Ni$_2$Co$_2$ZrMg in Imm2, 1/1 SL by DFT-PBEsol -> Debye temperature Θ$_D$ from the average sound velocity 471.4 K
Ga$_2$ZnMgTi$_2$ in P$\bar{6}$m2, 1/1 SL by DFT-HSE06 -> Debye temperature Θ$_D$ from the average sound velocity 468.5 K
Fe$_2$Mn$_2$NbTa in Imm2, 1/1 SL by PET-OMat-S (machine-learned potential) -> Debye temperature Θ$_D$ from the average sound velocity 368.0 K
NiPtCo$_2$Fe$_2$ in P6mm, 1/1 SL by EAM (force field) -> Debye temperature Θ$_D$ from the average sound velocity 290.5 K
PdPtSi in P4/mmm, 2 + 2 superlattice by DFT-PBEsol -> Debye temperature Θ$_D$ from the average sound velocity 313.4 K
IrPtCu in C2/m by MACE-MPA-0 (machine-learned potential) -> Debye temperature Θ$_D$ from the average sound velocity 314.7 K
PtIrSi$_2$ in Pmc2$_1$, 1/1 SL by MACE-MPA-0 (machine-learned potential) -> Debye temperature Θ$_D$ from the average sound velocity 360.0 K
PtPdTe$_2$ in P$\bar{3}$m1, 1/1 SL by SevenNet-l3i5 (machine-learned potential) -> Debye temperature Θ$_D$ from the average sound velocity 126.8 K